Simulation summary

Mn₄Fe₄Co (I4/mmm, no. 139) was studied in PBEsol, where its net moment equals 1.56 μB/atom.
Within WC, the (100) surface of Cs4RhO4 (I4/m) (12.9 Å film) (remark: not the ground state) is found to have a net moment of 0.33 μB/atom.
Within PBEsol, the Fe₂P₂O₇ (010) surface (P2₁/c, no. 14) (14.7 Å film) is found to have a net moment of 0.73 μB/atom.
Within PBEsol, the (11-20) surface of TlCrOsO6 (P312) (7.6 Å film) is found to have a net moment of 0.11 μB/atom.
Within MS-B86bl, a (0001)-oriented film of Ru₄Co (about 11 Å thick ({111} on the underlying cubic axes), with Cu for the outermost Ru) (remark: doubtful) is found to have a net moment of 0.48 μB/atom.
Fe₈Ni₂In₃Ga (Pm, no. 6) was studied in SOGGA11, where its net moment equals 1.24 μB/atom.
The (10-11) surface of Tl2CrF6 (P-3m1) (10.4 Å film) was studied in WC, where its net moment equals 0.22 μB/atom.
the FeF₂ (110) surface (C2/m, no. 12) (6.5 Å film) was studied in HSE06 (remark: not the ground state), where its net moment equals 1.33 μB/atom.
The (10-10) surface of NiCu5 (P-3m1) (4.3 Å film) was studied in r2SCAN, where its net moment equals 0.10 μB/atom.
the RuCo₂Ag (112̄0) surface (P3m1, no. 156) (7.9 Å film) was studied in rev-vdW-DF2, where its net moment equals 0.93 μB/atom.
Within LDA, a 2D sheet of FeNiSe₄ (C2/m, no. 12) (2 layers) is found to have a net moment of 0.23 μB/atom.
the FePd₂Zn (110) surface (P4/mmm, no. 123) (5.9 Å film) was studied in PBEsol, where its net moment equals 0.88 μB/atom.
the ZrCo₂P₂ (100) surface (I4/mmm, no. 139) (5.5 Å film) was studied in LDA, where its net moment equals 0.00 μB/atom.
A 2D sheet of HfVS₂Se₂ (Cm, no. 8) (2 layers) was studied in r2SCAN+D3(BJ), where its net moment equals 0.18 μB/atom.
CoNiCu₂ (R3m, no. 160) was studied in LDA, where its net moment equals 0.52 μB/atom.
the MnFeAl (100) surface (P4/nmm, no. 129) (5.6 Å film) was studied in PBEsol, where its net moment equals 1.34 μB/atom.
Within r2SCAN, the Mn₂Zn₅ (001) surface (C2/c, no. 15) (10.2 Å film) (remark: not the ground state) is found to have a net moment of 1.13 μB/atom.
Within HSE06, the PtNi₂Cu₃ (112̄0) surface (P3m1, no. 156) (7.8 Å film) is found to have a net moment of 0.35 μB/atom.
Within r2SCAN, Fe₂PtNi (R3̄m, no. 166) is found to have a net moment of 1.77 μB/atom.
Within LDA, the Rb₃Mn₂Br₇ (100) surface (I4/mmm, no. 139) (7.9 Å film) (remark: not the ground state) is found to have a net moment of 0.83 μB/atom.
LiAgPbMnCl₆ (R3, no. 146) was studied in PBEsol, where its net moment equals 0.50 μB/atom.
Within PBEsol, the CoNiCu₄ (010) surface (Cm, no. 8) (3.7 Å film) is found to have a net moment of 0.38 μB/atom.
Within rev-vdW-DF2+SOC, a (0001)-oriented film of FeCo₄ (about 8 Å thick ({111} on the underlying cubic axes), with Mn for the outermost Co) is found to have a net moment of 2.24 μB/atom.
1T-Li₂NiO₂ was studied in PBEsol, where its net moment equals 0.40 μB/atom.
Within HSE06, a (110)-oriented film of CoV (about 10 Å thick, with Ru for the outermost Co) is found to have a net moment of 0.89 μB/atom.
Within HSE06, Mg2MnCl6 (C2/m) is found to have a net moment of 0.56 μB/atom.
Within vdW-DF-C09, the Fe₂CoPd₃ (110) surface (P4/mmm, no. 123) (3.7 Å film) is found to have a net moment of 1.57 μB/atom.
The (110) surface of Fe5Pt2PdNi2 (Pmmm) (6.4 Å film) was studied in PBEsol, where its net moment equals 1.70 μB/atom.
Within LDA+SOC, B1 NpSe is found to have a net moment of 1.54 μB/atom.
Within PBEsol, the (100) surface of FeRh2Co (I-4m2) (5.5 Å film) is found to have a net moment of 1.42 μB/atom.
The (001) surface of ThCrS3 (Pnma) (11.7 Å film) was studied in TM (remark: not the ground state), where its net moment equals 0.60 μB/atom.
Within GAM, the CrRh₂ (101̄0) surface (P6₃/mmc, no. 194) (9.2 Å film) (remark: doubtful) is found to have a net moment of 0.09 μB/atom.